PBEsol gives nitrogen-site oxygen (site 2 of 4) in ordered Sc<sub>0.625</sub>Al<sub>0.375</sub>N (space group P2/m) (1 in every 16 substituted) a substitution energy of -2.80 eV.